First-principles data

r2SCAN+rVV10 run on LiSn2Se3 [Immm], (101) facet finished: surface formation energy = 0.4 J m⁻²
DFT (r2SCAN) run on Hf3Co8Cu [R3m], (10-17) facet finished: surface formation energy = 2.5 J m⁻²